Calculated properties

Crystal  System  Functional  Remark  net spin within the atom's Voronoi cell [electrons]
diamond cubic Si  Si_i–Ge_Si complex, charge +1, spin 1/2, about Cs symmetry, nucleus: Ge with 4 Si at 2.39 to 2.43 Å, part of the defect, 3.09 Å from the atom with the most spin  DD-PBE0 on HSE06 geometries  this charge is never the stable one  0.016